First-principles data

GaAl4PAs4 (Imm2) | LDA | longitudinal wave speed cL in a polycrystal 5.940 km s⁻¹ | polycrystalline shear wave velocity 3.401 km s⁻¹ | Debye temperature (elastic) 402.7 K
YNbAl4 (F-43m) | HSE06 | longitudinal wave speed cL in a polycrystal 7.059 km s⁻¹ | polycrystalline shear wave velocity 4.310 km s⁻¹ | Debye temperature (elastic) 543.0 K
antiperovskite Y3InC | PBEsol | longitudinal wave speed cL in a polycrystal 5.530 km s⁻¹ | polycrystalline shear wave velocity 3.446 km s⁻¹ | Debye temperature (elastic) 397.3 K
CaLaCoGa (F-43m) | PET-OMat-S (machine-learned potential) (remark: not the ground state) | longitudinal wave speed cL in a polycrystal 3.666 km s⁻¹ | polycrystalline shear wave velocity 1.988 km s⁻¹ | Debye temperature (elastic) 229.4 K
RbCaIrH6 (F-43m) | MACE-MPA-0 (machine-learned potential) | longitudinal wave speed cL in a polycrystal 3.690 km s⁻¹ | polycrystalline shear wave velocity 1.875 km s⁻¹ | Debye temperature (elastic) 265.8 K
BaPt4In (F-43m) | PET-OMat-S (machine-learned potential) | longitudinal wave speed cL in a polycrystal 3.394 km s⁻¹ | polycrystalline shear wave velocity 1.514 km s⁻¹ | Debye temperature (elastic) 186.5 K
Cs6Au4BrCl (I4/mmm) | PBEsol | longitudinal wave speed cL in a polycrystal 2.049 km s⁻¹ | polycrystalline shear wave velocity 1.167 km s⁻¹ | Debye temperature (elastic) 116.7 K
cubic perovskite BaNbO3 | PET-OMAD-S (machine-learned potential) | longitudinal wave speed cL in a polycrystal 6.635 km s⁻¹ | polycrystalline shear wave velocity 3.660 km s⁻¹ | Debye temperature (elastic) 508.9 K